Crystal & Space group & Functional & Remark & ΔH$_{f}$ [eV atom⁻¹] \\
\hline
tin cadmium selenide SnCd$_{3}$Se$_{4}$ & P2/c & DFT-PBEsol & - & -0.48 \\
SnGe$_{3}$C$_{10}$ & R3m & DFT-r2SCAN & - & 0.81 \\
hafnium tantalum selenide HfTa$_{2}$Se$_{4}$ & C2/m & BEEF-vdW & doubtful: it includes the strain energy of another functional's geometry & -0.77 \\
In$_{8}$Al$_{2}$P$_{8}$BiSb & Pm & PET-OMat-S (machine-learned potential) & - & -0.20 \\